Simulation summary

Within DFT (PBEsol), SnMg₂Te₃ in Immm is found to have an enthalpy of formation of -0.6 eV per atom.
Within BLYP, AlAgPtW in F4̄3m is found to have an enthalpy of formation of 0.2 eV per atom.
Cu₂O₃ in Fdd2 was studied in DFT-LDA, where its enthalpy of formation equals -0.7 eV per atom.
Within DFT (PBEsol), CrBi₂CuO₆ in C2/m (remark: doubtful) is found to have an enthalpy of formation of -1.3 eV per atom.
PbSn5Se6 in C2/m was studied in HSE06 hybrid DFT, where its enthalpy of formation equals -0.4 eV per atom.
Within HSE06 hybrid DFT, CoSc3N in Pm-3m is found to have an enthalpy of formation of -0.9 eV per atom.
Within DFT-LDA, AlMn₂ in I4/mcm (remark: not the ground state; doubtful: it includes the strain energy of another functional's geometry) is found to have an enthalpy of formation of 0.2 eV per atom.
GaNi₂Sb in P6̄m2 was studied in DFT (PBEsol), where its enthalpy of formation equals -0.3 eV per atom.
ordered Cs₀.₅K₀.₅AgTe in P3̄m1 was studied in TM, where its enthalpy of formation equals -0.6 eV per atom.
AgNi₆Sb in P6̄m2 was studied in SevenNet-l3i5 (machine-learned potential), where its enthalpy of formation equals 0.0 eV per atom.
Within SevenNet-0+D3(BJ) (machine-learned potential), Mg₅BaP₄ in P3̄m1 is found to have an enthalpy of formation of -0.8 eV per atom.
Within MS0, Al₃CoRu₂ in P4/mmm is found to have an enthalpy of formation of -0.7 eV per atom.
Al₃Mo₄ in P6/mmm was studied in DFT-LDA, where its enthalpy of formation equals -0.1 eV per atom.
Rh₃Si in I4/mcm was studied in r2SCAN meta-GGA (remark: doubtful: it includes the strain energy of another functional's geometry), where its enthalpy of formation equals -0.5 eV per atom.
AgTiZr in P4/mmm was studied in r2SCAN+SOC, where its enthalpy of formation equals -0.1 eV per atom.
Ca₃As₂P in P6̄2m was studied in HSE06 hybrid DFT, where its enthalpy of formation equals -1.2 eV per atom.
Y₂S₃ in C2/c was studied in r2SCAN+SOC, where its enthalpy of formation equals -2.4 eV per atom. Experiment gives Y2S3 (P21/m) a formation enthalpy of -1180 kJ/mol (298 K).
Sn₂Os₃Nb₂ in R3m was studied in MACE-MPA-0 (machine-learned potential), where its enthalpy of formation equals 0.0 eV per atom.
PtIrW₂ in Cmmm was studied in DFT (PBEsol), where its enthalpy of formation equals -0.3 eV per atom.
Sr2MgBN3 in P4/mmm was studied in PET-OMAD-S (machine-learned potential), where its enthalpy of formation equals -0.9 eV per atom.
Within HSE06 hybrid DFT, GaIrLaN in P4/nmm is found to have an enthalpy of formation of -0.9 eV per atom.
Within PET-OMat-S (machine-learned potential), Zn₃PbS₂Se₂ in Cmm2 is found to have an enthalpy of formation of -0.6 eV per atom.
LaMg2Zn2 in I4/mmm was studied in PET-MAD-S 1.6 (machine-learned potential), where its enthalpy of formation equals -0.3 eV per atom.
Within DFT (PBEsol), Cs4PI in R-3m is found to have an enthalpy of formation of -0.7 eV per atom.